Computed values

Task: estimate the r2SCAN-L result for rhombohedral SnSiO$_{3}$ [R$\bar{3}$].
Answer: formation energy per atom -2.2 eV per atom